A neutral N vacancy in HfZrCN [R3m] (28-atom cell, from the pure elements) was studied in PET-OMAD-S (machine-learned potential), where its defect formation enthalpy ΔHf equals 3.7 eV.
Within PBE+D3(BJ), monoclinic W2Se3S [Cm, #8] is found to have an E_form of -0.6 eV atom⁻¹.